First-principles data

According to PBEsol + Boltzmann transport with a constant relaxation time, YNi3Ga2 in P6/mmm (r2SCAN structure) (remark: the same calculation in r2SCAN missed its lab check on Hall coefficients for a constant mean free path; the mean Hall coefficient's sign depends on the scattering that is assumed; so anisotropic that a polycrystal's value can lie far from the mean) has an initial slope dρ_H/dB of the ordinary Hall resistivity for B ∥ a at 295 K (negative if electron-like) of -0.109 ×10⁻¹⁰ m³/C, an ordinary Hall coefficient R0 in the low-field limit (T = 295 K, H ∥ c, negative for electrons) of 2.12 ×10⁻¹⁰ m³/C and a direction-averaged ordinary low-field Hall coefficient RH at 295 K (negative for electrons) of 0.635 ×10⁻¹⁰ m³/C.